DFT results

ordered In$_{0.5}$Al$_{0.5}$N [P1, #1] (spin-unpolarized) was studied in r2SCAN meta-GGA, where its atomic volume equals 12.8 Å³ per atom.